Computed values

We ran WC on germanium at the tin position (GeSn) in In2SnS in I-42d (1 out of 8) (remark: doubtful: it includes the strain energy of another functional's geometry) and found that its substitution energy is -0.04 eV. When nickel at the molybdenum position (NiMo) in D019 MoCo3 (1 out of 6) is calculated with LDA (VWN), the density of states within about 0.4 eV of the Fermi level is 1.193 states/eV per atom, the spin polarisation near the Fermi level is -9.68 %, the net spin moment of the cell is 9.253 μB and the largest spin moment on one atom is 0.782 μB. When a (100) film of Na4InBr5 (about 14 Å thick ({310} on the underlying cubic axes), with K for the outermost Na) is calculated with HSE06, the electron affinity is 1.15 eV. We ran HSE06 on Pt substituting for Cd in Ag2CdSiS4 in Pmn21 (1 in 4) and found that its substitution energy is 2.45 eV.